Computed values

Within DFT-PBEsol, the band of the Si-O stretch of OH bonded to Si (mixed with the motion of the slab's own bonds; 2 modes per cell) at the reacting site before the step O-SiH2I* + H2O → O-SiH2(OH)* + HI (earlier: SiH2I2 binds at O-H and loses I as HI) on α-cristobalite SiO<sub>2</sub>(101) with a single-silanol density of 4.9 nm⁻² (1.6 nm² cell) is found to have a mean bond length ⟨r⟩ of the stretching bonds of 1.635 Å.